Computed values

HSE06 gives Ag_Mg in Mg2Sc2Au3Zn in P-4m2 (on 1 of 8 sublattice sites) (remark: doubtful: it includes the strain energy of another functional's geometry) an energy of substitution of 0.7 eV.